## rhombohedral Al3In2P2As3 (space group R3m)
PET-MAD-S 1.6 (machine-learned potential) results
bulk modulus K: 66 GPa

## V3IrRh2 (space group C2/m)
r2SCAN results
formation energy: -0.46 eV per atom

## tetragonal Sn2Ni5MnN2 (space group I4/mmm)
HSE06 results
electronic DOS in a window of about ±0.4 eV centered on the Fermi energy: 0.272 states/eV per atom
spin polarisation near the Fermi level: 23.73 %
largest atomic spin magnetic moment: 3.458 μ_B

## tetragonal Na3H2At (space group I4/mmm), under biaxial strain of +1% in the (001) plane
r2SCAN results
calculated E_g (direct): 4.108 eV

## rhombohedral Al2GaB2N5 (space group R3m), under biaxial strain of -0.75% in the (0001) plane
v2-sregTM results
calculated E_g (direct): 3.800 eV

## trigonal HgYCsF6 (space group P312)
PET-MAD-S 1.6 (machine-learned potential) results
volume: 22.5 Å³/atom

## orthorhombic ZrTiGe (space group Pmm2)
PBEsol results
formation energy: -0.66 eV per atom

## monoclinic K3GeSe3 (space group C2/m), under biaxial strain of -2.4% in the (010) plane
LDA results
volume: 28.2 Å³/atom

## monoclinic bismuth bromide (BiBr3) (space group C2/m)
BEEF-vdW results
calculated E_g (direct): 2.798 eV

## Li2LaBiTe4 (space group P2/m)
r2SCAN results
remark: without LO-TO splitting
highest Γ-point phonon frequency: 196 cm⁻¹

## monoclinic In3Sc2YS6 (space group C2/m)
r2SCAN results
remark: doubtful
CBM effective mass: 0.93 mₑ

## monoclinic Ga2TeSSe (space group Cc)
HSE06 results
formation energy: -0.63 eV per atom

## rhombohedral Ga2Hf5C3 (space group R-3m), under an applied pressure of 12 GPa
PET-OMAD-S (machine-learned potential) results
softest optical mode frequency at q = 0 (negative if unstable): 53.44 cm⁻¹

## BaZnAg3 (space group I4mm)
LDA results
electronic DOS in a window of about ±0.2 eV centered on the Fermi energy: 0.400 states/eV per atom

## YLaNi4Ga2 (space group P-6m2)
r2SCAN results
electronic DOS in a window of about ±0.2 eV centered on the Fermi energy: 0.597 states/eV per atom

## triclinic Tl2MgCaBrCl5 (space group P1), under an applied pressure of 2 GPa
PBEsol results
volume: 25.2 Å³/atom

## TaMo2Ga (space group P4/mmm)
PBEsol results
softest optical mode frequency at q = 0 (negative if unstable): 144.0 cm⁻¹
basal-plane resistivity due to electron-phonon scattering at 300 K: 43.37 μΩ·cm
300 K lattice-scattering resistivity along c: 15.17 μΩ·cm
electron-phonon mass enhancement parameter λ: 0.446
mean free path of electrons at 300 K: 4.788 nm

## rhombohedral YLi2RbCl6 (space group R-3)
r2SCAN results
volume: 29.3 Å³/atom

## rhombohedral AuScO2 (space group R-3m)
MACE-MPA-0+D3(BJ) (machine-learned potential) results
softest optical mode frequency at q = 0 (negative if unstable): 105.9 cm⁻¹

## tetragonal silver tetrachlorogallate (AgGaCl4) (space group I-4)
PBEsol results
Voigt–Reuss–Hill shear modulus: 3.00 GPa
E_VRH: 7.70 GPa
elastic modulus C11: 8.12 GPa
elastic modulus C12: 2.96 GPa
elastic modulus C13: 6.18 GPa

## trigonal PbSnGe2Te6 (space group P312), under biaxial strain of -0.5% in the (0001) plane
LDA results
volume: 30.2 Å³/atom

## hexagonal Sc2PBi (space group P63/mmc)
HISS results
remark: without LO-TO splitting
highest Γ-point phonon frequency: 301 cm⁻¹

## tetragonal Al3CuNiRu (space group P4mm)
r2SCAN results
electronic DOS in a window of about ±0.2 eV centered on the Fermi energy: 0.366 states/eV per atom
orientationally averaged unscreened plasma frequency: 5.328 eV
basal-plane Drude plasma energy ħω_p: 5.582 eV
intraband plasma energy for polarisation parallel to the c axis: 4.780 eV
directionally averaged resistivity–mean free path product: 11.00 10⁻¹⁶ Ω m²
in-plane ρλ product: 9.934 10⁻¹⁶ Ω m²

## monoclinic ZnGePSb (space group Cc)
PBEsol results
remark: doubtful
CBM effective mass: 0.04 mₑ